Calculated properties

Within LAK, Mo1 Si3 Ti4 (Cmmm) (remark: doubtful: it includes the strain energy of another functional's geometry) is found to have an E_f of -0.47 eV per atom.
Within SevenNet-l3i5 (machine-learned potential), ordered Cd₀.₅Hg₀.₅S₀.₂₅Te₀.₇₅ (R3m) is found to have an E_f of -0.30 eV per atom.
Within PET-MAD-S 1.6 (machine-learned potential), As1 Ga3 P1 Sb1 (P3m1) (P3m1 order with 17% unlike pairs) is found to have an E_f of -0.34 eV per atom.
Cs2 I6 Na1 V1 (P3̄m1) was studied in PBEsol, where its E_f equals -1.24 eV per atom.
Au2 Be1 Ge1 Se4 (Ama2) was studied in r2SCAN (remark: doubtful: it includes the strain energy of another functional's geometry), where its E_f equals -0.18 eV per atom.
Within PET-OMAD-S (machine-learned potential), ordered WTiS₁.₅Te₂.₅ (P3m1) (remark: doubtful: it includes the strain energy of another functional's geometry) is found to have an E_f of -0.56 eV per atom.
Al1 F8 Nb1 (Amm2) was studied in rev-vdW-DF2, where its E_f equals -3.27 eV per atom.
Within PBEsol, WCu3 (P4/mmm) is found to have an E_f of 0.19 eV per atom.